Simulation summary

an O vacancy with added 2 H near the interface of amorphous Al2O3 on amorphous InGaZn4O7, 0.2 Å into the amorphous Al2O3 from interface 1 / DFT (r2SCAN) (remark: one site in one model; a nearby site is lower; a lower state of another sort isn't counted; a lower structure may be missing; the passivant doesn't stay bonded at the defect; not checked against measurements) / energy required to remove 2 H as free atoms, with E$_F$ at the VBM of amorphous InGaZn$_4$O$_7$: 6.76 eV
a-Ga-Zn-O (Ga:Zn = 2:1) containing an H_i defect, 168-atom supercell, sample 8 / hybrid DFT (HSE06) (remark: a learned potential made the glass; not checked against measurements; the RPA puts such levels lower in energy) / charge transition level ε(+1/-1) below the CBM using the lowest-energy site of each charge state (-1 state restricted to the hydride): -0.09 eV / E$_C$ − ε(+1/-1) with each charge state at its lowest-energy site: -0.03 eV
electron-impact polar dissociation of BeS gas to S⁻ + Be⁺ / r²SCAN-D4//ωB97X-D3(BJ) (remark: not checked against measurements) / 0 K thermochemical threshold energy: 10.25 eV
monoclinic (P21/c) HfO2 with Y on 12.5% of the cation sites, Ce on 6.25% of the cation sites and compensating vacancies on 3.12% of the O sites, stress-free, one quasi-random Hf26Y4Ce2O62 cell / DFT (LDA) / tr(ε^S)/3 (static, relative): 18.0 / smallest principal component of the clamped static dielectric tensor: 16.3 / ε$_2$^S (static, ε$_1$^S ≤ ε$_2$^S ≤ ε$_3$^S, principal values): 17.9 / largest principal static relative permittivity ε^S: 20.0
hydroxyl-terminated monoclinic HfO$_2$($\bar{1}$11) with 2.3 terminal and 2.3 bridged OH per nm², band of the antisymmetric C-H stretch of CH3 bonded to C (2 modes per cell) at the reacting site after the step OH* + EtSH → SEt* + H2O, cell covering 1.3 square nanometres / r²SCAN+rVV10 (remark: the product may have lower forms) / d$_{avg}$ of the bonds involved in the stretching mode: 1.094 angstrom / Cartesian harmonic force constant k coupling the two atoms along their bond: 29.5 eV/Å²
SiO$_2$ on the {0001} faces of 4H-SiC (structural model 2), C atom (bonded to 1 O at 1.46 Å and 3 Si at 1.90 to 1.92 Å; 0.7 Å into the 4H-SiC from the interface at the C face (000-1) of 4H-SiC) in a stack / hybrid DFT (HSE06) (remark: one small model of the interface) / ground-state IAO charge of C: -0.55 e
LiPt$_2$ in Fd$\bar{3}$m, geometry optimized at the r²SCAN level / HSE06 + Boltzmann transport with a constant mean free path (remark: not checked against measurements) / orbital magnetoresistance with the field perpendicular to the current (three-axis average, field × mean free path = 100 T nm): 1.3 % / orbital magnetoresistance with the field perpendicular to the current (three-axis average, field × mean free path = 1000 T nm): 36 % / orbital Δρ$_∥$/ρ$_0$ averaged over three axes at Bℓ = 100 T·nm: 0.69 % / orbital Δρ$_∥$/ρ$_0$ averaged over three axes at Bℓ = 1000 T·nm: 14 %
O vacancy with added 2 F near the interface of Si4O5N2 on Si(001), a-Si$_4$O$_5$N$_2$ side of interface 1, d = 0.3 Å / HISS (remark: one site in one model; shallow levels aren't counted) / charge state stable for all Fermi levels in the Si band gap: 0.00 e
Co in Fm$\bar{3}$m, Ti$_{Co}$ / RPBE (remark: this method missed its lab check) / relaxation volume: 3.8 Å³ / formation energy sensitivity to equibiaxial tensile strain in the (111) plane, ∂E$_{form}$/∂ε: -65 meV/% / strain derivative of the defect formation energy under uniaxial tension along [100]: -12 meV/%
Si in Fd-3m, cleavage on the (311) plane, cut between atomic planes 0.41 Å apart / DFT (r2SCAN) (remark: on a k-mesh that may miss the band edges) / calculated band gap at a rigid opening of 1.4 Å: 0.00 eV / calculated band gap at a rigid opening of 1.9 Å: 0.00 eV / calculated band gap at a rigid opening of 2.6 Å: 0.00 eV / calculated band gap at a rigid opening of 3.6 Å: 0.00 eV
antipolar orthorhombic (Pbca) Hf0.5Zr0.5O2 with C on 3.12% of the cation sites, stress-free, one quasi-random Zr16Hf15CO64 cell / DFT (r2SCAN) (remark: not checked against measurements) / total energy relative to the ferroelectric orthorhombic phase (Pca21): -9.6 meV per formula unit
ligand redistribution Al(CH$_3$)$_2$Cl(g) + SiH$_2$Cl$_2$(g) → AlH(CH$_3$)Cl(g) + SiHCl$_2$CH$_3$(g) / CCSD(T)//ωB97X-D3(BJ) (remark: not checked against measurements) / heat of reaction ΔH at 298 K: -9.8 kJ/mol
wz-AlN:Li,Hf with 12.5% Li and 25% Hf as percentages of all cation sites, zero external stress, random alloy modelled by one Al$_{30}$Hf$_{12}$Li$_6$N$_{48}$ SQS / hybrid DFT (HSE06) / ε$_⊥$^S (static, E ⊥ c): 9.19 / static dielectric constant parallel to c at constant strain, ε$_∥$^S: 16.76
gas-phase reaction SiHF3 → SiF2 + HF / transition-state theory on ωB97M(2)//PBE0-D3(BJ) with Lindemann falloff (remark: the same calculation in ωB97M-V missed its lab check on main-group rates) / log10(k$_{uni}$/s⁻¹) at 300 °C, 100 Pa N$_2$ buffer gas: -19.2
AsF$_5$ in the solid state, molecular crystal in the P63/mmc structure, primitive cell of 2 formula units / rev-vdW-DF2 (remark: this method missed its lab check on differences between like compounds) / change in zero-point vibrational energy (ZPVE) upon sublimation: -1.5 kJ/mol
bare Mo(110), surface Mo atom (bonded to 10 Mo, and to O of the adsorbate; level with the adsorbate-free surface's top heavy atom; one of 2 alike) beside intact adsorbed hexafluoroacetylacetone (enol), coverage 0.89 per nm² / r²SCAN ΔSCF on r²SCAN+rVV10 geometries (remark: its lab check passed, but had no case like this) / Mo 3d5/2 binding energy (referenced to the Fermi level, calibrated to one measured line): 227.74 eV / Mo 3d5/2 relative binding energy (substrate line set to zero): -0.15 eV / Mo 3d5/2 CLS in the initial-state approximation, relative to the substrate peak: -0.02 eV / Mo 3d5/2 final-state shift vs. the substrate line: -0.13 eV